Simulation summary

Formula, System, Functional, Remark, Result
hydrogen-terminated silicon (110) surface with one H atom on each topmost Si, "reaction Si-H* + SiH3Cl → Si-SiH3* + HCl, 10 Pa gas pressure, 1.25 nm² cell", transition-state theory on rev-vdW-DF2//r2SCAN+rVV10, this method missed its lab check on sticking probabilities; with estimated vibrations, "base-10 logarithm of the per-site net rate in s⁻¹ at 150 °C, assuming no competing reactions -22.6; base-10 logarithm of the per-site net rate in s⁻¹ at 250 °C, assuming no competing reactions -18.1; base-10 logarithm of the per-site net rate in s⁻¹ at 350 °C, assuming no competing reactions -15.1; base-10 logarithm of the per-site net rate in s⁻¹ at 450 °C, assuming no competing reactions -12.8"
amorphous Al₂O₃ with 7.2 OH per 100 Å² of surface, "reaction O-H* + AlMe3 → O-AlMe2* + CH4 (AlMe3 = trimethylaluminium), 10 Pa gas pressure, 1.11 nm² cell", transition-state theory on HSE06-D3(BJ)//r2SCAN+rVV10, r2SCAN+rVV10 missed its lab check on sticking probabilities; a lower path may exist; includes a surface proton's move; one patch of a glass that a learned potential made; the slab has a lower form, "base-10 logarithm of the per-site net rate in s⁻¹ at 150 °C, assuming no competing reactions 4.5; base-10 logarithm of the per-site net rate in s⁻¹ at 250 °C, assuming no competing reactions 4.4; base-10 logarithm of the per-site net rate in s⁻¹ at 350 °C, assuming no competing reactions 4.4; base-10 logarithm of the per-site net rate in s⁻¹ at 450 °C, assuming no competing reactions 4.4"
"W (110), bare", "reaction HfCl4 → HfCl3* + Cl* at a full inhibitor layer of isopropanol (bound by iPrOH → C3H7O* + ½ H2; 4.0 per nm²), 10 Pa gas pressure, 1.48 nm² cell", transition-state theory on r2SCAN+rVV10, "not checked against measurements; from a constrained structure, not a true saddle; the inhibitors move aside, over an unknown barrier; the product can fall back, so it assumes a further step that takes 1 s; the top may be a constrained point on the way into the layer; with estimated vibrations", "base-10 logarithm of the per-site net rate in s⁻¹ at 150 °C, assuming no competing reactions -5.9; base-10 logarithm of the per-site net rate in s⁻¹ at 250 °C, assuming no competing reactions -4.9; base-10 logarithm of the per-site net rate in s⁻¹ at 350 °C, assuming no competing reactions -4.9"
"Ru (0001), bare", "reaction AlCl3 → AlCl2* + Cl*, 10 Pa gas pressure, 1.01 nm² cell", transition-state theory on r2SCAN+rVV10, "this method missed its lab check on sticking probabilities; the product can fall back, so it assumes a further step that takes 1 s", "base-10 logarithm of the per-site net rate in s⁻¹ at 150 °C, assuming no competing reactions 3.1; base-10 logarithm of the per-site net rate in s⁻¹ at 250 °C, assuming no competing reactions 2.5; base-10 logarithm of the per-site net rate in s⁻¹ at 350 °C, assuming no competing reactions 2.1; base-10 logarithm of the per-site net rate in s⁻¹ at 450 °C, assuming no competing reactions 1.8"